Simulation summary

When Ir on Ti's site in rutile TiO2 in P42/mnm (charge 0, spin 1/2, about C2h symmetry, nucleus: Ir with 6 O at 1.96 to 2.02 Å, part of the defect and with the most spin) is calculated with HSE06 (remark: transition-metal guests' couplings missed their lab check; the orbital term is left out, and may be large; the isotropic part lacks core polarization; in a test radical the isotropic part was over 25% off the all-electron value), the axial ¹⁹³Ir hyperfine coupling b (A∥ = a + 2b) is -21.4 MHz.
We ran PBEsol on HSE06 geometries on Sn-site Ir in rutile SnO<sub>2</sub> (charge +1, spin 1, about D2h symmetry, nucleus: Ir with 6 O at 1.94 to 1.97 Å, part of the defect and with the most spin) (remark: transition-metal guests' couplings missed their lab check; the orbital term is left out, and may be large; the isotropic part lacks core polarization) and found that its axial ¹⁹³Ir hyperfine coupling b (A∥ = a + 2b) is 9.65 MHz.
When Ir on Si's site in β-Si3N4 in P63/m (charge -2, spin 1/2, about C1 symmetry, nucleus: Ir with 5 N at 2.01 to 2.43 Å, part of the defect and with the most spin) is calculated with PBEsol on HSE06 geometries (remark: transition-metal guests' couplings missed their lab check; the ground state is unsure; the orbital term is left out, and may be large; the isotropic part lacks core polarization), the axial ¹⁹³Ir hyperfine coupling b (A∥ = a + 2b) is 24.9 MHz.
When Si-site Ir in alpha-quartz SiO<sub>2</sub> (charge -2, spin 1/2, about C1 symmetry, nucleus: Ir with 4 O at 1.98 to 2.05 Å, part of the defect and with the most spin) is calculated with HSE06 (remark: transition-metal guests' couplings missed their lab check; the orbital term is left out, and may be large; the isotropic part lacks core polarization; in a test radical the isotropic part was over 25% off the all-electron value), the axial ¹⁹³Ir hyperfine coupling b (A∥ = a + 2b) is -23.6 MHz.